{"formula": "GaAl3P4", "sg": "P-43m", "case": "interstitial As, an ordered alloy", "xc": "DFT-r2SCAN", "nearest-neighbour As–Ga distance, charge state +1 [Å]": 2.29, "nearest-neighbour As–Al distance, charge state -1 [Å]": 2.30}